Q: What does PET-OMat-S (machine-learned potential) give for a substitutional Co atom (Co_Au) in Au in #225 (substitution level 1/27)?
A: The substitution energy is 0.8 eV.